{"compound": "amorphous InGaZnO4", "system": "O atom (neighbours Ga at 1.81 Å (which has 4 O), In at 2.14 Å (5 O), In at 2.60 Å (6 O); 2.55 Å from the defect) at interstitial H (charge -1; as H on metal; nearest metals Ga at 1.6 Å, In at 2.1 Å, In at 2.7 Å, Zn at 3.3 Å and In at 3.4 Å)", "method": "r2SCAN meta-GGA", "remark": "not checked against measurements; a learned potential made the glass; usually not the lowest form at this charge; without the cell's charged background, about 0.2 eV higher per unit of positive charge; with the core hole its sign may differ", "O 1s BE shift (initial state only) vs. mean O BE of the defect-free film [eV]": -0.67, "initial-state O 1s core-level binding energy shift relative to the same atom in the defect-free structure [eV]": -1.11}